Calculated properties

Compound	Space group	System	Functional	Result
tetragonal yttrium oxytelluride	I4/mmm, #139	-	DFT-r2SCAN	bulk modulus B0 86 GPa
WPd2Ag	P4/mmm	-	EAM (force field)	volume 16.4 Å3/atom
cubic CaPdAg4	F-43m, #216	+1% equibiaxial strain in (111)	DFT-PBEsol	softest optical mode frequency at q = 0 (negative if unstable) 34.45 cm^-1
Al8NP7	P-4m2	at 1.5 GPa	DFT-PBEsol	volume 18.5 Å3/atom